| Compound | Case | Functional | Remark | Work function [eV] |
|---|---|---|---|---|
| tungsten(IV) sulfide | sheet | DFT (LDA) | - | 5.8 |
| MoTe2 | sheet, -0.75% uniaxial strain in its plane, at right angles to a shortest lattice vector | DFT (PBE) | - | 4.5 |
| SnReS4 | sheet | DFT (PBE) | - | 5.5 |
| ZrSnSe4 | sheet | WC | - | 5.9 |
| TiWS2Se2 | sheet | DFT (PBEsol) | - | 5.7 |
| FeBi2Se4 | sheet, +1.5% in-plane biaxial strain | DFT (PBE) | doubtful | 4.3 |
| tungsten(IV) telluride | sheet, in-plane uniaxial ε = +3%, ⊥ shortest lattice translation, other dimensions kept constant | DFT (PBE) | - | 4.3 |
| Re3S4Se2 | sheet | DFT (PBEsol) | doubtful | 4.1 |
| PbSnSe3 | sheet, +1.2% uniaxial strain in its plane, at right angles to a shortest lattice vector | r²SCAN+rVV10 | doubtful | 6.0 |
| VPtS2Se2 | sheet, using the VSnS2Se2 cell parameters | PW91 | - | 5.7 |
| PdTiMoSe6 | sheet | vdW-DF-cx | doubtful | 5.4 |
| Fe2AsI | sheet | DFT (PBEsol) | doubtful | 5.3 |
| CrTaSe4 | sheet | DFT (PBE) | - | 5.0 |
| iron monoselenide | sheet, using the FeTe cell parameters | DFT (PBEsol) | doubtful: the cells may be in different spin or electronic states, so their differences needn't come from the stated change | 4.3 |
| tantalum disulphide | sheet | DFT (PBEsol) | - | 5.1 |
| Ti4SeS7 | sheet, -0.75% uniaxial strain along a shortest lattice vector | DFT (PBE) | - | 5.6 |
| NbWTe4 | sheet, uniaxial Δa/a_0 = +1%, with a the shortest lattice vector | DFT (PBEsol) | - | 5.0 |
| CoTe2 | sheet | DFT (PBE) | - | 4.9 |
| HfSnSSe3 | sheet | DFT (PBE) | - | 5.9 |
| ordered SnS1.5Se0.5 | sheet, using the W2S3Se cell parameters | DFT (r2SCAN) | doubtful | 5.5 |
| HfMoS4 | sheet, +2.25% biaxial strain in its plane | DFT (PBEsol) | - | 6.3 |
| C | sheet | DFT (PBEsol) | doubtful | 4.3 |
| hafnium(IV) telluride | sheet | DFT (PBE) | - | 4.7 |
| TNSe | sheet, +3% in-plane biaxial strain | DFT (PBE) | - | 5.0 |
| argentic fluoride | sheet | DFT (r2SCAN) | - | 7.2 |
| HfVSe2Te2 | sheet, +2% uniaxial strain along a shortest lattice vector | DFT (PBEsol) | doubtful | 5.2 |
| TiSe2 | sheet | HSEsol | doubtful: this k-mesh is coarse for a metal | 5.2 |
| HfSnSe2S2 | sheet, uniaxial ΔL/L_0 = +0.8% along the in-plane direction orthogonal to a shortest lattice vector | TPSS | doubtful | 6.1 |
| zirconium(IV) telluride | sheet, +0.75% in-plane biaxial strain | DFT (PBEsol) | - | 4.9 |
| HfTiSe2Te2 | sheet, on the lattice of HfZrSe2Te2 | DFT (PBE) | - | 5.0 |
| Nb3SnSe2S6 | sheet | DFT (PBE) | - | 5.4 |
| WTiSe3Te | sheet | DFT (r2SCAN) | doubtful | 5.6 |